Simulation summary

When an F atom (bonded to 2 W of the surface; one of 2 alike) of reacted XeF2 (split into Xe (on W) and 2 × F (on W)) on clean (110) surface of tungsten (coverage 0.88 per nm²) is calculated with r²SCAN+rVV10 (remark: other products may be lower), the minimum F–W bond distance to the substrate is 2.11 angstrom, the longest F–W bond length to the surface is 2.13 angstrom and the vertical distance above the highest heavy atom of the adsorbate-free surface is 1.6 angstrom.